r2SCAN meta-GGA run on FrCrSe2 in R3m finished: formation energy from the elements = -1.0 eV atom⁻¹
DSH run on Mg5ZnO6 in P4/mmm, No. 123, Au_Zn, substitution level 1/4 finished: computed highest occupied to lowest unoccupied eigenvalue gap = 0.000 eV
DFT (PBEsol) run on Fe2Pd3Ni, (100) film, about 12 Å thick ({112} on the underlying tetragonal axes), with Mn for the outermost Fe finished: average nearest-neighbor distance = 2.565 Å, thickness between the outermost atoms = 10.50 Å, nearest-neighbor distance between a substituted site and the rest of the film = 2.534 Å
r2SCAN meta-GGA run on Ta4CoP in P4/mcc, neutral H interstitial, 24-atom cell finished: D(E) averaged from about 0.4 eV below to about 0.4 eV above EF = 0.619 states/eV per atom